{"formula": "Ni3HgN", "sg": "Pm-3m", "xc": "r²SCAN", "volume [A^3/atom]": 11.3}
{"formula": "trigonal SrCd2I6", "sg": "P-3m1", "xc": "r²SCAN+rVV10", "volume [A^3/atom]": 38.6}
{"formula": "trigonal LiMnTiI6", "sg": "P312", "xc": "r²SCAN+U+rVV10", "remark": "the magnetic order is undecided", "maximum local magnetic moment [Bohr magnetons]": 4.63, "saturation magnetization [T]": 0.24, "min(E_non-FM) − E_FM [meV per magnetic atom]": 0.0}
{"formula": "tetragonal AgCa2YSe4", "sg": "P4/mmm", "xc": "GGA-PBEsol", "volume [A^3/atom]": 23.9}
{"formula": "rhombohedral KPbFe2O3F3", "sg": "R32", "xc": "r²SCAN+U", "ΔH_f [eV atom⁻¹]": -2.15}
{"formula": "orthorhombic CsHgScTe3", "sg": "Cmcm", "xc": "HSEsol", "magnetic moment [μB/atom]": 0.00}
{"formula": "RbGaF4", "sg": "I41/a", "xc": "r²SCAN", "volume [A^3/atom]": 17.5}
{"formula": "RbMnCl3", "sg": "Pm-3m", "expt.": "RbMnCl3 (hexagonal, hexagonal BaTiO3 type, P63/mmc): density 3.09 g/cm³ (pycnometry)", "xc": "r²SCAN", "density [g/cm^3]": 3.22, "E_compound − E_competing phases [meV atom⁻¹]": -13, "crystal binding energy relative to isolated atoms [eV atom⁻¹]": 3.50}
{"formula": "monoclinic Sn(BH4)2", "sg": "C2", "xc": "r²SCAN+rVV10", "ΔH_f [eV atom⁻¹]": 0.04}
{"formula": "β-KBH4", "xc": "HSE", "computed smallest direct gap [eV]": 7.41}
{"formula": "tetragonal Co2Ni3Be", "sg": "P4/mmm", "xc": "r²SCAN", "density [g/cm^3]": 8.39, "E_compound − E_competing phases [meV atom⁻¹]": 28, "crystal binding energy relative to isolated atoms [eV atom⁻¹]": 4.67, "electronic density of states at the Fermi level N(E_F) [per eV per atom]": 0.56}
{"formula": "tetragonal Mn2ZnAl2Si2", "sg": "I4/mmm", "xc": "r²SCAN", "density [g/cm^3]": 5.53, "E_compound − E_competing phases [meV atom⁻¹]": 58, "crystal binding energy relative to isolated atoms [eV atom⁻¹]": 3.71, "electronic density of states at the Fermi level N(E_F) [per eV per atom]": 0.07}
{"formula": "orthorhombic TlHgF3", "sg": "Pnma", "case": "non-spin-polarized", "xc": "r²SCAN+rVV10", "computed smallest direct gap [eV]": 2.82}
{"formula": "RbReO4", "sg": "I41/a", "xc": "r²SCAN+rVV10", "G-modulus [GPa]": 12, "modulus of elasticity [GPa]": 30}
{"formula": "rhombohedral RbTlAc2Te4", "sg": "R-3m", "xc": "r²SCAN+rVV10", "volume [A^3/atom]": 41.5}
{"formula": "rhombohedral GdCo(NH2)6", "sg": "R-3", "xc": "r²SCAN+rVV10", "volume [A^3/atom]": 7.5}